r²SCAN predicts that ErFe₆Ga₆ in Immm, #71 has a stiffness coefficient c44 of 51.1 GPa, a stiffness coefficient c55 of 78.3 GPa and a stiffness coefficient c66 of 57.2 GPa.

r2SCAN+U gives Ac₂ZnFeO₆ in C2/m, #12 an average QTAIM charge of Zn of 1.41 e, an average QTAIM charge of Fe of 1.92 e, an average QTAIM charge of Ac of 2.29 e and an average QTAIM charge of O of -1.32 e.

r²SCAN predicts that Ni₄GaGe in Pmc2₁, #26 has a DOS at the Fermi level of 0.36 per eV per atom.

r²SCAN gives La₆Sn₃N₂ in I4/mmm, #139 a maximum ρλ over the transport axes of 320 ×10⁻¹⁶ Ω m².